* tantalum borate [No. 88]: hybrid DFT (HSE06) net magnetization 0.00 μB/atom
* LiScSn [No. 216], temperature: 300, grain: 50, mass of: Li, mass: 14.0: Boltzmann equation in PET-MAD, on a structure that the potential relaxed and DFT didn't, with Li's mass set to 14 MLIP-BTE ⟨κ_l⟩ at 300 K with one element assigned a different mass 7.96 W/mK, κ_L along the highest-κ_L direction with one element's mass modified (BTE, MLIP, 300 K) 7.96 W/mK, lowest directional κ_L at 300 K from the phonon Boltzmann transport equation using a machine-learning interatomic potential, with one element's mass modified 7.96 W/mK, κ_L,max/κ_L,min at 300 K with the mass of one element altered (MLIP, BTE) 1.00, directionally averaged lattice thermal conductivity of the isotopically pure crystal at 300 K from the Boltzmann transport equation using a machine-learned interatomic potential, with a modified mass for one element 8.33 W/mK, mean relative phonon linewidth at 300 K (BTE, machine-learning potential, one element's mass changed) 1.21 %
* Lu3SiSe2 [Immm]: DFT (r2SCAN) density 8.62 g/cm³, energy relative to competing phases -31 meV/atom, cohesion energy 5.37 eV atom⁻¹, DOS at the Fermi level 0.26 per eV per atom
* MgVSiO4 [No. 62]: r2SCAN+U (remark: without scattering by spins) lattice thermal conductivity along the a axis at 300 K from the Boltzmann transport equation with r2SCAN+U 7.65 W/mK, lattice thermal conductivity along the b axis at 300 K (BTE, r2SCAN+U) 12.02 W/mK, phonon thermal conductivity in the c direction at 300 K from the BTE with r2SCAN+U force constants 15.64 W/mK, lattice thermal conductivity along the most conductive direction at 300 K (BTE, r2SCAN+U) 15.64 W/mK, average κ_L at 300 K without isotope scattering (r2SCAN+U, phonon BTE) 11.93 W/mK
* CaTm5MgS8 [No. 71]: DFT-PBEsol density 6.34 g/cm³, energy relative to competing phases 57 meV/atom, DOS at the Fermi level 0.24 per eV per atom
* CdZnSb3As [No. 76], temperature: 600, bands: hse06, carriers: electrons, doping: 19: phonons at Γ and the response to a field (r2SCAN) static dielectric constant ε_s (AMSET input) 14.3
* MgCoCrO4 [No. 74]: r2SCAN+U shear elastic modulus 79 GPa, elastic modulus 208 GPa
* ZnAl2GeSb4 [I-42m], temperature: 300: r2SCAN+rVV10 c-axis κ_lat at 300 K from first-principles Boltzmann transport (r²SCAN) 26.10 W/mK